First-principles data

compound	space group	system	functional	result
FeB-type titanium monosilicide	Pnma, orthorhombic	+2.4% uniaxial strain along [001], other dimensions held	GGA-PBEsol	density of states within about 0.2 eV of the Fermi energy 0.328 states/eV per atom; E_strained − E_unstrained 7.786 meV/atom; tension-positive uniaxial stress 7.217 GPa
Fe7NiB4	Amm2, orthorhombic	at 5 GPa	GGA-PBE	cell volume per atom 8.8 Å3/atom